MgPt₂Zn₂ (space group C2/m, monoclinic) by DFT-r2SCAN => spectral width of the hyperbolic regime 0.00 eV, interband ε2 averaged over 800–2500 nm 23